Computed values

crystal  case  theory  remark  change in adsorption energy relative to the clean surface (positive = weaker binding) [eV]
COOH adsorbed on Mo(110) precovered with 2.9 (CH3)3CN per nm²  1.75 nm² cell  optB88-vdW//rev-vdW-DF2  the same calculation in rev-vdW-DF2 missed its lab check on clean surfaces; the clean surface's cell may differ in width  0.13
Al(CH3)2Cl adsorbed on Al/Ni-terminated NiAl(110) precovered with 3.7 (Cp) per nm²  1.64 nm² cell  r²SCAN+rVV10//rev-vdW-DF2  the same calculation in rev-vdW-DF2 missed its lab check on clean surfaces; the clean surface's cell may differ in width; it binds differently on the clean surface  0.48
MoBr4 adsorbed on Si-terminated tetragonal MoSi2(112) precovered with 8.1 Cl per nm²  1.24 nm² cell  rev-vdW-DF2  this method missed its lab check on clean surfaces; the surface itself rearranges; it may split as it lands; the layer has a lower arrangement that the search missed; may include a further rebuilding of the surface; it binds differently on the clean surface  2.53
NH3 on Rh(211) in the presence of preadsorbed acac (1.7 ligands/nm²)  1.78 nm² cell, acac: acetylacetonate  optB88-vdW//rev-vdW-DF2  the same calculation in rev-vdW-DF2 missed its lab check on clean surfaces; the clean surface's cell may differ in width  -0.17
H(ads) on Ir(211) with 1.6 C5H4Et(ads) per nm² already present  1.82 nm² cell  r²SCAN+rVV10//rev-vdW-DF2  the same calculation in rev-vdW-DF2 missed its lab check on clean surfaces; the clean surface's cell may differ in width  0.00
adsorbed SiH3SiH2SiH2 on the mixed Ru/Si-terminated (110) surface of CsCl-type RuSi with a precoverage of 12.3 O atoms per nm²  0.97 nm² cell  r²SCAN+rVV10//rev-vdW-DF2  the same calculation in rev-vdW-DF2 missed its lab check on clean surfaces; the surface itself rearranges; the layer rearranges into a lower form than its reference; an adsorbate has partly split; the search may have missed a lower arrangement of the layer; may include a further rebuilding of the surface  3.28
CH2OH adsorbed on (10-15)-oriented ruthenium after prior adsorption of 1.8 C₅H₅ groups per nm²  1.69 nm² cell  r²SCAN+rVV10//rev-vdW-DF2  the same calculation in rev-vdW-DF2 missed its lab check on clean surfaces; the clean surface's cell may differ in width  0.39
Si3H8 on IrSi(011) (axes b < a < c), Si termination, precovered with 8.9 Cl per nm²  1.57 nm² cell  rev-vdW-DF2  this method missed its lab check on clean surfaces; an adsorbed state may be short-lived; it may split as it lands; it binds differently on the clean surface  0.20
SiH2I2 on the Co-precovered (20.5 atoms nm⁻²), Co/Si-terminated CoSi(100) surface  1.17 nm² cell  rev-vdW-DF2  this method missed its lab check on clean surfaces; an adsorbed state may be short-lived; it may split as it lands; an adsorbate has partly split; it binds differently on the clean surface  1.03
Al(CH3)2Cl on the CH3O-modified Al3Ta(110) slab (aluminum termination, initial CH3O surface density 8.6 per nm²)  1.4 nm² cell  rev-vdW-DF2  this method missed its lab check on clean surfaces; an adsorbed state may be short-lived; the layer has a lower arrangement that the search missed; it binds differently on the clean surface  1.04
SiHI2* on Si-terminated Mo3Si(110) precovered with 11.8 Si*/nm²  1.35 nm² cell  rev-vdW-DF2  this method missed its lab check on clean surfaces; an adsorbed state may be short-lived  0.87
SiH3Cl on NiSi(111) (Ni/Si termination) precovered by N,N′-dimethylacetamidinate at 1.9 per nm²  1.54 nm² cell, Me-amd: N,N'-dimethylacetamidinate  rev-vdW-DF2  this method missed its lab check on clean surfaces; an adsorbed state may be short-lived; the search may have missed a lower arrangement of the layer; the clean surface's cell may differ in width  -0.14
AlH(CH3)2 on Al/Sc-terminated Al3Sc(111) in the presence of preadsorbed chlorine (8.6 × 10¹⁴ atoms/cm²)  1.16 nm² cell  RPBE//rev-vdW-DF2  the same calculation in rev-vdW-DF2 missed its lab check on clean surfaces; an adsorbed state may be short-lived; it binds differently on the clean surface  0.67
adsorbed H2 on the Ni-terminated δ-phase Ni2Si(100) slab (lattice parameters b < a < c) with a preadsorbed Si coverage of 13.4 nm⁻²  1.05 nm² cell  rev-vdW-DF2  this method missed its lab check on clean surfaces; it binds differently on the clean surface  0.50
Al(CH3)3 adsorbed on Al-terminated θ-CuAl2(001) precovered with 2.2 Me-amd per nm²  1.83 nm² cell, Me-amd: N,N'-dimethylacetamidinate  rev-vdW-DF2  this method missed its lab check on clean surfaces; the layer has a lower arrangement that the search missed; the clean surface's cell may differ in width  -0.15
adsorbed CCHCHCHCC on tetragonal WSi2(112) (Si termination, Si precoverage 14.5 nm⁻²)  1.24 nm² cell  r²SCAN+rVV10//rev-vdW-DF2  the same calculation in rev-vdW-DF2 missed its lab check on clean surfaces; the surface itself rearranges; the layer rearranges into a higher form than its reference, and a lower one may exist; the search may have missed a lower arrangement of the layer; the clean surface was searched harder than the layer  0.32